Computed values

With the study of doping limits (r²SCAN, against HSE06's band edges), we obtain for Ag2CdGeS4 (space group Pmn21) an n-type Fermi-level limit below EC of 0.35 eV and a p-type Fermi level limit above Ev of 0.20 eV.
With the study of doping limits (r²SCAN, against HSE06's band edges), we obtain for Co2Sn3S3 (space group R-3) an n-type Fermi-level limit below EC of 0.099 eV and a p-type Fermi level limit above Ev of -0.66 eV.